DFT results

Formula  Space group  Method  Remark  Total-energy difference E − E(ordered I4/m) [meV/atom]
strontium hafnium tin oxide (Sr₂HfSnO₆)  P4/mcc  rSCAN  doubtful: it includes the strain energy of another functional's geometry  5.033